Q: What does transition-state theory on optB88-vdW//r²SCAN+rVV10 give for bis(ethylcyclopentadienyl)ruthenium adsorbed on a-TiO2 with a surface OH coverage of 4.1 per nm² (A = 1.46 nm² per cell) (remark: not checked against measurements; one patch of a glass that a learned potential made)?
A: The Arrhenius activation energy of molecular desorption at 250 °C is 1.33 eV, the base-10 logarithm of the rate constant for desorption of the intact molecule in s⁻¹ at 150 °C is 1.7, the base-10 logarithm of the rate constant for desorption of the intact molecule in s⁻¹ at 250 °C is 4.8, the base-10 logarithm of the rate constant for desorption of the intact molecule in s⁻¹ at 350 °C is 6.8 and the base-10 logarithm of the rate constant for desorption of the intact molecule in s⁻¹ at 450 °C is 8.3.

Q: What does DD-PBE0 on HSE06 geometries give for an oxygen divacancy in baddeleyite-type HfO2 (charge -1, spin 1/2, on the O site with 4 Hf at a mean 2.20 Å and the O site with 4 Hf at a mean 2.20 Å, about Ci symmetry, nucleus: Hf with 7 O at 2.02 to 2.25 Å, 3.91 Å from the atom with the most spin, mean of 2 alike)?
A: The atomic spin population (Voronoi partitioning) is 0.001 electrons.

Task: estimate the r²SCAN result for interstitial oxygen in monoclinic Ga2O3 (charge state -2) (remark: such values missed their lab check).
Answer: O 1s binding energy shift relative to defect-free bulk in the initial-state approximation (single atom 0.0 Å from the defect centre) -2.08 eV, initial-state O 1s core-level binding energy shift relative to the pristine crystal, averaged over 2 atoms at 2.4 Å from the defect center (lower value of 2 inequivalent site types at that distance) -1.36 eV, initial-state O 1s core-level shift (CLS, binding-energy scale) from pristine bulk for one atom in the shell 2.4 Å from the defect center, higher in value of the shell's 2 site classes -0.93 eV, initial-state ΔEB(O 1s), defective minus perfect crystal, for a single atom 2.7 Å from the defect centre (lower signed value of 2 site types there) -1.06 eV, initial-state O 1s core-level shift (CLS, binding-energy scale) from pristine bulk for one atom in the shell 2.7 Å from the defect center, higher in value of the shell's 2 site classes -0.68 eV and mean initial-state O 1s binding energy shift of 2 atoms at 2.8 Å from the defect centre, relative to the pristine crystal -0.64 eV

Q: What does ωB97M-V//ωB97X-D3(BJ) give for the gas-phase dissociation BF3(py)⁺ (in loosely held pieces) → BF2(py) + F⁺ (py: pyridine) (remark: not checked against measurements)?
A: The dissociation energy (T = 0 K) is 13.19 eV.

Task: estimate the PBE0-D3(BJ)//ωB97X-D3(BJ) result for the gas-phase dissociative ionization e⁻ + Ru(allyl)Cl(CO) → RuCl(CO)⁺ + allyl + 2 e⁻ (remark: not checked against measurements).
Answer: Eth (thermochemical, 0 K) 11.74 eV

Task: estimate the PBE0-D3(BJ)//ωB97X-D3(BJ) result for dissociative electron attachment to gas-phase Mo(allyl) yielding allyl⁻ and Mo (remark: not checked against measurements).
Answer: Eth (thermochemical, 0 K) 1.32 eV

Task: estimate the transition-state theory with Eckart tunneling on PBE0-D3(BJ)//ωB97X-D3(BJ) result for the gas-phase protolysis Ru(CH3)Cp(CO)2 + HCl → RuCpCl(CO)2 + CH4 (remark: the same calculation in ωB97M-V missed its lab check on rates; one step's saddle wasn't found in DFT).
Answer: log10 of the bimolecular rate constant in cm³/(molecule·s) at 100 °C (high-pressure limit) -24.2, log10 of the bimolecular rate constant in cm³/(molecule·s) at 200 °C (high-pressure limit) -21.9, log10 of the bimolecular rate constant in cm³/(molecule·s) at 300 °C (high-pressure limit) -20.3 and log10 of the bimolecular rate constant in cm³/(molecule·s) at 400 °C (high-pressure limit) -19.2

Q: What does r²SCAN give for a Ga atom (bonded to 5 O; 3.75 Å from the defect) at an O vacancy (charge +2; the missing O was bonded to 1 In and 2 Ga; nearest metals Ga at 1.7 Å, Ga at 1.9 Å, In at 2.2 Å, In at 3.2 Å and Ga at 3.5 Å) in amorphous InGaO_x (In/Ga = 1/2) (remark: not checked against measurements; a learned potential made the glass; without the cell's charged background, about 0.2 eV higher per unit of positive charge; with the core hole its sign may differ)?
A: The Ga 1s BE shift (initial state only) vs. mean Ga BE of the defect-free film is 0.07 eV and the ΔEB(Ga 1s, initial state) with respect to the same site in the defect-free cell is 0.07 eV.

Task: estimate the r²SCAN result for a Si dangling bond (backed by two Si and one O) near the interface of HfO2/SiO2 on Si(001) (0.6 Å into the Si from interface 1, the upper (001) face of Si against SiO2, total charge 0, reaction: Si• + H2S → Si-SH + H) (remark: one path at one site in one model; the released atom ends up bonded, not free; not checked against measurements).
Answer: EFS − EIS -1.05 eV

Q: What does PBEsol on HSE06 geometries give for a Si dangling bond (backed by two Si and one O) (charge -1; 0.3 Å into the Si from the interface; nearest its centre are Si at 0.0 Å, O at 1.7 Å and Si at 2.4 Å) in a stack of HfO2 on Si(001) (remark: atoms' shifts narrowly missed their lab check; one small model of the interface)?
A: The initial-state Si 2p BE with the defect minus that without it, for one atom 0.0 Å from the defect center is -0.83 eV, the initial-state O 1s BE with the defect minus that without it, for one atom 1.7 Å from the defect center is -0.53 eV, the initial-state ΔBE(Si 2p) due to the defect (avg. of 2 atoms, 2.4 Å from defect center) is -0.38 eV, the initial-state O 1s BE with the defect minus that without it, for one atom 3.2 Å from the defect center is -0.13 eV, the initial-state Si 2p BE with the defect minus that without it, for one atom 3.3 Å from the defect center is -0.31 eV and the initial-state O 1s BE with the defect minus that without it, for one atom 3.6 Å from the defect center is -0.10 eV.

Task: estimate the r²SCAN+rVV10 result for Ti(NEtMe)4 adsorbed on bare C54-TiSi2(001) (adsorbed without dissociation, 0.64/nm²) (remark: partly dissociated, with a bond stretched by over 18%; the thin slab distorts; the surface is metastable, as it has a lower form; at best metastable, as a reacted form is lower in r2SCAN+rVV10; a bond of the surface opens).
Answer: energy cost of deforming the surface to its adsorbed geometry 0.82 eV, energy cost of distorting the adsorbate from its free geometry to its adsorbed geometry 3.50 eV, interaction energy of adsorbate and substrate frozen in their adsorbed geometries -6.46 eV and adsorption energy contribution from nonlocal vdW correlation -1.22 eV

Task: estimate the optB88-vdW//rev-vdW-DF2 result for the dissociation of adsorbed AlBr3 into adsorbed AlBr2 and Br on Mo(111) (remark: this method puts whole depositions too far uphill).
Answer: ΔrE for separately adsorbed species -0.39 eV

Task: estimate the B2GP-PLYP-D3(BJ)//ωB97X-D3(BJ) result for gaseous Ta(OEt)2⁺ (singlet, cation of: diethoxotantalum) (remark: a ground state's spin is unsure).
Answer: singlet–triplet electronic energy gap (ET − ES) 0.02 eV

Task: estimate the ωB97M-V/SMD//B3LYP-D4 result for Si(OSiH3)(SiH3)2-H + OH⁻ (Si-H cleavage in water, Si native oxide cluster model) (explicit solvation by 3 further H2O, 1 mol dm⁻³ etchant, by an associative mechanism) (remark: this method missed its lab check; in ωB97M-V/SMD it lies below a neighboring minimum, so is no barrier from that side).
Answer: relative Gibbs energy of TS1 (Si-O bond forming and H transfer, 25 °C, separated reactants taken as zero) 33.0 kJ/mol

Task: estimate the rev-vdW-DF2//r²SCAN+rVV10 result for the reaction Zr(CF3COO)* + 3 F* → Zr vacancy + ZrF3(CF3COO)(g) at a top Zr atom (originally bonded to 6 F) on beta-ZrF4 (100) (surface area of 1.54 nm² per cell) (remark: not checked against measurements).
Answer: energy change on desorption of the etch product 3.11 eV

Task: estimate the optB88-vdW//r²SCAN+rVV10 result for the reaction [C6H6N]* + Hf(NMe2)4 → NMe2* + [C6H6N]Hf(NMe2)3 (Hf(NMe2)4 = tetrakis(dimethylamido)hafnium) at a full inhibitor layer of aniline (bound by aniline → C6H6N* + ½ H2; 4.3 per nm²), less one molecule per cell, on clean NiAl(110) surface (A = 0.92 nm² per cell) (remark: not checked against measurements; from a constrained structure, not a true saddle).
Answer: transition-state energy relative to the separated reactants 0.72 eV

Task: estimate the RPBE result for O2Si in P3121 (α-quartz structure, uniaxial tension along [2-1-10], all other stress components relaxed) (remark: the same calculation in r2SCAN missed its lab check; in r2SCAN an instability sets in before the peak; the crystal gives way abruptly).
Answer: ideal tensile strength (first maximum of the true stress) 40.1 GPa

Task: estimate the r²SCAN+rVV10 result for a 6-atom Ru cluster on the bare α-MoO3(010) surface (putative global minimum, unreacted with the surface) (remark: this method missed its lab check).
Answer: energy released per atom when isolated adatoms aggregate into the cluster (positive if exothermic) 0.76 eV, ΔE per atom relative to bulk metal 2.12 eV, binding energy per atom relative to free atoms (positive = bound) 4.55 eV, energy required to break up into separate 4- and 2-atom clusters on the surface 0.42 eV and energy required to break up into separate 3- and 3-atom clusters on the surface 0.49 eV

Task: estimate the r²SCAN result for a-SiO2/a-InGaZnO4 interface with a nearby oxygen vacancy (1.5 Å from interface 2 in a-SiO2, coordinated by 2 Si) (remark: one site in one model; one charge is only metastable; includes a wider rearrangement of the stack; not converged with the cell's size; the same calculation in HSE06 missed its lab check).
Answer: +2/+1 trap level above the valence band edge of amorphous InGaZnO4 3.85 eV

Task: estimate the HSE result for P on N's site in wurtzite GaN in P63mc (in its lowest form at each charge) (remark: not checked against measurements).
Answer: defect level E(+1/0) − Ev, hydrostatic strain with ΔV/V₀ = -1.5% 0.210 eV, defect level E(+1/0) − Ev, hydrostatic strain with ΔV/V₀ = +1.5% 0.210 eV, (+1/0) charge transition level above the VBM at -2% biaxial strain in the (001) plane 0.233 eV, (+1/0) charge transition level above the VBM at +2% biaxial strain in the (001) plane 0.073 eV, CTL (+1/0) from the valence band edge at -1% strain, [100] uniaxial loading, most favourable orientation 0.224 eV and CTL (+1/0) from the valence band edge at +1% strain, [100] uniaxial loading, most favourable orientation 0.208 eV

Q: What does RPBE give for V_Ni-mediated Nb_Ni diffusion in MnP-type NiSi (path: the lowest for long-range travel along one line) (remark: a rival form or path lies close; not checked against measurements)?
A: The pressure derivative of the migration barrier, dE_m/dP is 3.5 Å³, the strain derivative of the migration barrier for biaxial strain in the (001) plane (tensile positive) is -133 meV/% and the strain sensitivity of the diffusion (migration) barrier, ∂Em/∂ε, uniaxial stress along [100], tension positive is -137 meV/%.

Task: estimate the HSE06 on r²SCAN+rVV10 geometries result for a vacuum-separated ZrO2 (001) slab containing 6 cation planes and constructed from the tetragonal structure (space group P42/nmc) (indexed in a 3.6 × 3.6 × 5.2 Å basis, double-sided HF adsorption, 2 per side per 26 Å² cell) (remark: this method missed its lab check; it may have no barrier to the lower form; sensitive to the arrangement of H; only metastable; the k-mesh can miss a band edge).
Answer: ionization energy (IE) from the bulk VBM to the mean vacuum level of the two faces 8.84 eV

Q: What does ωB97X-D3(BJ) give for the gas-phase TS connecting the reactants Si(CH3)3(OCH3) and HOSiH2OSiH2OH with the products Si(CH3)3(OSiH2OSiH2OH) and CH3OH (singlet path; second reactant: a molecular model of a pair of neighbouring silanols; surface modeled: silica)?
A: The absolute value of the imaginary frequency is 276 cm^-1 and the sum of Hirshfeld atomic charges Σq over the fragment from reactant 1 is 0.17 e.

Q: What does ωB97M-V/C-PCM//B3LYP-D4 give for aqueous-phase Si–H scission by HF2⁻ in the SiH(SiH3)2-H cluster model of Si (explicit solvation by 6 further H2O, 1 mol dm⁻³ etchant, by an associative mechanism) (remark: this method missed its lab check; the change with temperature is unreliable)?
A: The per-bond log10 TST rate (rate in s⁻¹) for 1 M etchant at T = 80 °C is -1.2.